GGA-PBE gives CsCl-type RuAl an electronic DOS in a window of about ±0.4 eV centered on the Fermi energy of 0.757 states/eV per atom.

GGA-PBEsol gives ScN (No. 139) (at a (001) biaxial strain of +1.6%) an electronic DOS in a window of about ±0.4 eV centered on the Fermi energy of 0.038 states/eV per atom.

LDA gives the V$_{Au}^{×}$ defect (8-fold site) in SrAu$_{5}$ (No. 191) (54-site supercell) an electronic DOS in a window of about ±0.4 eV centered on the Fermi energy of 0.331 states/eV per atom.

rev-vdW-DF2 predicts that the V$_{Te}^{×}$ defect (site 3 of 3) in PbZrTe$_{3}$ (No. 160) (35-site supercell) has an electronic DOS in a window of about ±0.4 eV centered on the Fermi energy of 0.336 states/eV per atom.

PBE+D3(BJ) predicts that ordered MoSe$_{0.5}$Te$_{1.5}$ (No. 6) has an electronic DOS in a window of about ±0.4 eV centered on the Fermi energy of 0.368 states/eV per atom.

r²SCAN gives hexagonal WN (No. 187) an electronic DOS in a window of about ±0.4 eV centered on the Fermi energy of 0.492 states/eV per atom.

GGA-PBEsol gives the Br$_{S}$ defect (site 2 of 2) in ordered CdS$_{0.75}$Se$_{0.25}$ (No. 166) (1 out of 12) an electronic DOS in a window of about ±0.4 eV centered on the Fermi energy of 0.065 states/eV per atom.

r²SCAN predicts that the Zn$_{Pt}$ defect in MnP-type PtSi (1 out of 16) has an electronic DOS in a window of about ±0.4 eV centered on the Fermi energy of 0.253 states/eV per atom.